First-principles data

According to r2SCAN with independent particles and HSE06's gap, where absorption reaches 1 per μm, SiP4Se2 (P-1) has a photon energy at which the absorption coefficient reaches 1 μm⁻¹ of 1.29 eV.

According to r2SCAN with independent particles and HSE06's gap, where absorption reaches 1 per μm, Y4Si3H4Br4F10 (P-1) (remark: by direct transitions alone, 0.13 eV above the indirect gap) has a photon energy at which the absorption coefficient reaches 1 μm⁻¹ of 3.24 eV.

According to r2SCAN+rVV10 with independent particles and HSE06's gap, where absorption reaches 1 per μm, K2MgTe2 (Ibam) (remark: by direct transitions alone, 0.18 eV above the indirect gap) has a photon energy at which the absorption coefficient reaches 1 μm⁻¹ of 3.44 eV.

At the r2SCAN+rVV10 with independent particles and HSE06's gap, where absorption reaches 1 per μm level, TeSeO4 (Cc) (gap: HSE06, wavelength: 589, thickness: 500) (remark: by direct transitions alone, 0.14 eV above the indirect gap) shows a photon energy at which the absorption coefficient reaches 1 μm⁻¹ of 4.32 eV.